{"compound": "wurtzite Al0.75Sc0.25N with Hf on 6.25% of the cation sites and compensating vacancies on 2.08% of the cation sites", "system": "(0001) film at -1% biaxial strain, one quasi-random Al32Sc12Hf3N48 cell", "method": "LDA", "remark": "not checked against measurements", "static permittivity perpendicular to c (at fixed strain)": 9.75, "static permittivity along c (at fixed strain)": 15.10}
{"compound": "Li/P co-substituted wurtzite AlN with cation-site fractions of 4.17% Li and 4.17% P", "system": "zero stress, one Al44Li2P2N48 special quasirandom structure (SQS)", "method": "LDA", "static permittivity perpendicular to c (at fixed strain)": 8.37, "static permittivity along c (at fixed strain)": 10.01}
{"compound": "Mg/Hf co-substituted wurtzite Al0.75Sc0.25N with cation-site fractions of 4.17% Mg and 4.17% Hf", "system": "zero stress, one Al32Sc12Hf2Mg2N48 special quasirandom structure (SQS)", "method": "LDA", "static permittivity perpendicular to c (at fixed strain)": 9.64, "static permittivity along c (at fixed strain)": 13.38}
{"compound": "wurtzite-type ZnO with calcium substituted on 8.33% of the cation sites", "system": "(0001) film, biaxial strain ε = -3%, one quasi-random cation arrangement in a Zn44Ca4O48 cell", "method": "LDA", "remark": "not checked against measurements", "static permittivity perpendicular to c (at fixed strain)": 8.74, "static permittivity along c (at fixed strain)": 9.32}